Simulation summary

At the PBEsol ΔSCF on r2SCAN+rVV10 geometries level, a surface Co atom (bonded to 9 Co, and to Cl of the adsorbate; 0.1 Å above the adsorbate-free surface's top heavy atom; one of 4 alike) beside intact adsorbed TaCl5 on bare Co(0001) (coverage 1.19 per nm²) (remark: its lab check passed, but had no case like this; about the mean of a spin-split line) shows a XPS chemical shift of Co 2p3/2 from the substrate component of -0.22 eV.